Formula & Symmetry & Method & Volume [Å3/atom] \\
\hline
TaNbAs$_2$ & #44 & PET-MAD-S 1.6 (machine-learned potential) & 17.5 \\
ZrSn3O8 & I-42m & MACE-MPA-0 (machine-learned potential) & 11.9 \\
Mg3ZnCd2S3Se3 & P31m & SevenNet-0 (machine-learned potential) & 25.4 \\
PtPdZn$_2$ & #63 & PET-OMAD-S (machine-learned potential) & 13.8 \\
NaNb$_2$O$_5$ & #65 & SevenNet-l3i5 (machine-learned potential) & 12.8 \\
TaPtAs2Br2 & Pm & PBE+D3(BJ) & 22.3 \\
HfMoNi$_2$Si$_8$ & #10 & PBE & 15.1 \\
Zn2NCl & P3m1 & PET-OMAD-S+D3(BJ) (machine-learned potential) & 15.7 \\